{"formula": "NiI2 adsorbed on Al-terminated Ni2Al3(10-11)", "xc": "detailed balance with unit sticking on rev-vdW-DF2", "remark": "this method missed its lab check on binding energies", "lg(k_des/s⁻¹) at T = 200 °C": -41.5, "lg(k_des/s⁻¹) at T = 300 °C": -31.2, "lg(k_des/s⁻¹) at T = 400 °C": -24.1}
{"formula": "AlCp adsorbed on Al-terminated NiAl(100)", "xc": "detailed balance with unit sticking on rev-vdW-DF2", "remark": "this method missed its lab check on binding energies; an adsorbate's ring lies on the surface, and has nearly left its metal", "lg(k_des/s⁻¹) at T = 200 °C": -9.3, "lg(k_des/s⁻¹) at T = 300 °C": -4.5, "lg(k_des/s⁻¹) at T = 400 °C": -1.2}